Computed values

HSE gives interstitial F next to interstitial F in alpha-quartz SiO2 [P3221] (charge -1, spin 1/2, about C1 symmetry, nucleus: F with 1 Si at 1.70 Å, part of the defect, 2.46 Å from the atom with the most spin) (remark: this charge is never the stable one; HSE06, which gave the structure, may spread the hole too far; in a test radical the isotropic part was over 25% off the all-electron value) a ¹⁹F hyperfine A-tensor eigenvalue with the smallest absolute value of -9.29 MHz, an intermediate-magnitude principal value of the ¹⁹F hyperfine tensor of -25.9 MHz, a ¹⁹F hyperfine A-tensor eigenvalue with the largest absolute value of -28.8 MHz and a core-electron contribution A1c to the ¹⁹F Fermi contact term of 0.12 MHz.
HSE06 ΔSCF on r²SCAN geometries predicts that N on B's site in h-BN [P63/mmc] (at the measured lattice, charge 0, atom: N with 3 B at 1.44 Å, 3.0 Å from the defect) (remark: such values missed their lab check) has a N 1s core-level shift relative to the perfect crystal of -0.17 eV.
RPBE ΔSCF on r²SCAN+rVV10 geometries predicts that a surface Ir atom (bonded to 9 Ir, and to O of the adsorbate; 1.2 Å below the adsorbate-free surface's top heavy atom) beside intact adsorbed AlMe2(OiPr) on Ir(111), with a quarter layer of O in fcc hollows (2×2) (coverage 0.98 per nm²) (remark: its lab check passed, but had no case like this; at best metastable, as a reacted form is lower) has an Ir 4f7/2 binding energy (referenced to the Fermi level, calibrated to one measured line) of 60.54 eV and an Ir 4f7/2 core-level shift with respect to the substrate line of -0.27 eV.
r²SCAN+rVV10 predicts that one He atom in InGaZnO4 in non-crystalline form (at one cell's lowest site, centred 2.49 Å from the nearest atom of the undisturbed glass, closest contact He to O 2.55 Å) (remark: not checked against measurements; a learned potential made the glass) has a solution energy E_sol (gas-phase reference, negative = bound) of 0.07 eV and a zero-point energy correction to the solution energy of 0.04 eV.
r²SCAN + Boltzmann transport with a constant mean free path gives orthorhombic Ga2Ir [Cmcm] (r2SCAN structure, axes a < c < b) (remark: this method missed its lab check; the mean Hall coefficient's sign depends on the scattering that is assumed; so anisotropic that a polycrystal's value can lie far from the mean) a low-field Hall coefficient R0 for H ∥ a at T = 295 K of -4.60 ×10⁻¹⁰ m³/C, a normal Hall coefficient at 295 K (low field along b, negative for n-type conduction) of 2.88 ×10⁻¹⁰ m³/C, a normal Hall coefficient at 295 K in a weak magnetic field parallel to c (negative for n-type conduction) of 2.67 ×10⁻¹⁰ m³/C and an ordinary Hall coefficient R0 in the weak-field limit at 295 K, averaged over directions (negative for electron-like carriers) of 0.319 ×10⁻¹⁰ m³/C.
HSE gives H interstitial in amorphous Ga-Zn-O (Ga:Zn = 1:1) (Fermi level at the conduction band minimum, against ½H2) (remark: a learned potential made the glass; not checked against measurements) a σ(E_f) at the most stable site across samples, q = +1 of 0.07 eV and a sample-to-sample standard deviation of the defect formation energy at the lowest-energy site (q = -1, only hydride configurations counted at q = -1) of 0.30 eV.
ωB97M-V//ωB97X-D3(BJ) gives the gas-phase dissociation IrCp(CO)(NCMe) → IrCp(NCMe) + CO (NCMe: acetonitrile) (remark: not checked against measurements; far from the other functionals) a BDE(0 K) of 2.64 eV.
DD-PBE0 predicts that substitutional N on the O site in amorphous Ga-Zn-O (Ga:Zn = 1:5) (remark: a learned potential made the glass; not checked against measurements, and a related check on crystals missed) has a site-to-site variation (standard deviation) of the +1/-1 defect level of 0.36 eV and a standard deviation across defect sites of the +1/-1 thermodynamic transition level measured from the valence band edge of 0.37 eV.
rev-vdW-DF2 predicts that the band of the rock of CH3 bonded to N (mixed with the antisymmetric deformation of CH3 bonded to N; the highest in wavenumber of 4 such; 4 modes per cell) at the reacting site after the step Hf(NMe2)4 → Hf(NMe2)3* + NMe2* on clean Ru(0001) surface (1.0 nm² cell) (remark: such values missed their lab check in r2SCAN+rVV10; the product may have lower forms) has an ω_harm (intensity-weighted mean) of 1225 cm⁻¹.
transition-state theory on optB88-vdW//r²SCAN+rVV10 predicts that the reaction O-H* + Ru(tmm)(CO)3 → O-Ru(CO)3(tmm·H)* (Ru(tmm)(CO)3 = tricarbonyl(trimethylenemethane)ruthenium) at a full inhibitor layer of bis(dimethylamino)dimethylsilane (bound by SiMe2(NMe2)2 + H* → SiC4H12N* + C2H7N; 1.7 per nm²), less one molecule per cell, on amorphous HfO2 with 6.7 OH per nm² (1.19 nm² cell, gas at 10 Pa) (remark: not checked against measurements; one patch of a glass that a learned potential made; the product can fall back, so it assumes a further step that takes 1 s; with estimated vibrations) has a log10(r_net / s⁻¹) per site at 150 °C, competing reactions neglected of -8.4, a log10(r_net / s⁻¹) per site at 250 °C, competing reactions neglected of -9.4 and a log10(r_net / s⁻¹) per site at 350 °C, competing reactions neglected of -10.2.
transition-state theory on optB88-vdW//r²SCAN+rVV10 gives dicarbonyl(cyclopentadienyl)cobalt adsorbed on clean TiN(100) surface (1.16 nm² cell) (remark: not checked against measurements; the adsorbed molecule has a nearly broken bond) an Arrhenius activation energy of molecular desorption at 250 °C of 2.06 eV, a lg(k_des/s⁻¹), molecular desorption, T = 150 °C of -7.1, a lg(k_des/s⁻¹), molecular desorption, T = 250 °C of -2.4, a lg(k_des/s⁻¹), molecular desorption, T = 350 °C of 0.8 and a lg(k_des/s⁻¹), molecular desorption, T = 450 °C of 3.0.
GGA-PBEsol gives rutile TiO2 with 2 Al for Ti and 1 O vacancy in 16 formula units (lowest arrangement found, (100) film at +2% biaxial strain, space group P1, the ideal rutile cell's axes) (remark: the same calculation in r2SCAN+rVV10 missed its lab check; the rutile cell can't hold a distortion that may lower it; the cell is polar, so this may be a frozen ferroelectric's response; r2SCAN+rVV10 missed a lab check of how strain shifts anatase's soft mode; undoped rutile TiO2 comes out much too soft) a soft TO mode frequency for E ∥ a of 90 cm⁻¹, a soft-mode frequency along the b axis of 85 cm⁻¹, a soft-mode frequency (E ∥ c) of 142 cm⁻¹, a soft-mode fraction of the ionic dielectric constant along a of 0.12, a fraction of the b-axis ionic permittivity due to the soft mode of 0.17 and a soft-mode fraction of the ionic dielectric constant along c of 0.30.
RPBE//rev-vdW-DF2 gives HI* + Cl* → HCl* + I* on Mo(110) a ΔE‡ from the separately adsorbed reactants of 0.24 eV.
optB86b-vdW predicts that a parallel bilayer of PtSe2 on SnS2 midway between AbC AbC and AbC BcA stacking (sites lettered from the bottom, anions in capitals, strained to a common lattice) (remark: not checked against measurements) has a ΔV (top vacuum − bottom vacuum) of 31.0 mV.
transition-state theory on rev-vdW-DF2//r²SCAN+rVV10 gives MoCl5 adsorbed on a full inhibitor layer of acetylacetone (enol) (bound by Hacac → C5H7O2* + ½ H2; 2.4 per nm²), less one molecule per cell, on clean Pt(111) surface (1.67 nm² cell) (remark: not checked against measurements; its electronic state is in doubt; with estimated vibrations) an Arrhenius activation energy of molecular desorption at 400 °C of 2.25 eV, a lg(k_des/s⁻¹), molecular desorption, T = 250 °C of -3.5, a lg(k_des/s⁻¹), molecular desorption, T = 400 °C of 1.3 and a lg(k_des/s⁻¹), molecular desorption, T = 550 °C of 4.4.
scalar-relativistic ωB97M-V gives the Si + Ge system (two neutral atoms in free space) (lowest electronic state found, relative to the separate atoms) (remark: not checked against measurements) an E_int at R = 0.5 Å of 889.2 eV, an E_int at R = 0.6 Å of 510.4 eV, an E_int at R = 0.7 Å of 290.0 eV, an E_int at R = 0.8 Å of 170.5 eV, an E_int at R = 0.9 Å of 105.0 eV and an E_int at R = 1 Å of 67.23 eV.